DFT results

Compound & Space group & Case & Method & Result \\
\hline
PtRhTi & P63/mmc, No. 194 & - & PBEsol & basal-plane resistivity scaling figure of merit (ρ0λ) 19.98 10⁻¹⁶ Ω m²; c-axis resistivity–mean free path product 8.449 10⁻¹⁶ Ω m²; νH 0.364; longitudinal acoustic velocity (polycrystalline average) 5.046 km/s; transverse wave speed cT in a polycrystalline solid 2.334 km/s; Debye temperature (elastic) 321.0 K \\
Zr2LaN3 & I4/mmm, No. 139 & - & PBEsol & basal-plane resistivity scaling figure of merit (ρ0λ) 12.91 10⁻¹⁶ Ω m²; c-axis resistivity–mean free path product 12.16 10⁻¹⁶ Ω m²; νH 0.251; longitudinal acoustic velocity (polycrystalline average) 6.959 km/s; transverse wave speed cT in a polycrystalline solid 4.012 km/s; Debye temperature (elastic) 553.0 K \\
AlTiC2 & P4/mmm, No. 123 & constrained to the HfAlC2 lattice & PBEsol & basal-plane resistivity scaling figure of merit (ρ0λ) 9.554 10⁻¹⁶ Ω m²; c-axis resistivity–mean free path product 7.419 10⁻¹⁶ Ω m² \\
CuY2Ca & P4/mmm, No. 123 & - & r²SCAN & basal-plane resistivity scaling figure of merit (ρ0λ) 21.44 10⁻¹⁶ Ω m²; c-axis resistivity–mean free path product 22.00 10⁻¹⁶ Ω m² \\